First-principles data

PBEsol+SOC gives TaO (space group R-3m) (at 16 GPa) an electronic DOS in a window of about ±0.2 eV centered on the Fermi energy of 0.404 states/eV per atom and a Fermi velocity averaged over the Fermi surface of 7.883 10⁵ m/s.

GGA-PBEsol predicts that monoclinic Sr₂Ag₃In (space group Cm) has a Debye characteristic temperature from elastic data of 176.6 K.

r²SCAN predicts that monoclinic ordered Sr₀.₂₅Ca₀.₇₅Ge (space group Cm) has a lowest optical phonon frequency at Γ (imaginary shown as negative) of 86.93 cm^-1.

HSE06 predicts that Hg4S3Se (space group I4/mmm) has a calculated electronic band gap of 0.00 eV.